First-principles data

Calculations on monoclinic Sr₃Si₂As₄ in C2/c, no. 15 with r2SCAN meta-GGA yield a bulk modulus of 46 GPa.